Computed values

compound & symmetry & functional & softest optical mode frequency at q = 0 (negative if unstable) [1/cm] \\
\hline
Li2AuCl & Fm-3m & HSEsol & -51.35 \\